DFT results

| Compound | Symmetry | Case | Theory | DOS within ~0.4 eV of E$_{F}$ [states/eV per atom] |
|---|---|---|---|---|
| ZrTiSe$_{3}$Te | #156 | gallium at the titanium position ($\mathrm{Ga_{Ti}}$), site fraction 1/4 | LDA | 0.298 |